First-principles data

antipolar orthorhombic (Pbca) ZrO2 with Tb on 18.8% of the cation sites and compensating vacancies on 4.69% of the O sites, stress-free, one quasi-random Zr26Tb6O61 cell / r2SCAN+rVV10 (remark: the antipolar phase is strongly distorted; a more distorted form of the stress-free antipolar phase is lower) / average Bader charge of Tb 2.20 e / average Bader charge of Zr 2.68 e / average Bader charge of O -1.36 e